{"compound": "Cs2NaGdI6", "space_group": "Fm-3m", "method": "DFT (r2SCAN)", "cell volume per atom [Å^3/atom]": 46.6}
{"compound": "Sr9Sn3O2", "space_group": "P-3m1, #164", "method": "r2SCAN+rVV10", "cell volume per atom [Å^3/atom]": 30.1}
{"compound": "Nb2Au", "space_group": "I4/mmm, #139", "method": "DFT (r2SCAN)", "cell volume per atom [Å^3/atom]": 17.9}
{"compound": "Sr3Fe2O5", "space_group": "Immm, #71", "method": "DFT (r2SCAN)", "cell volume per atom [Å^3/atom]": 14.4}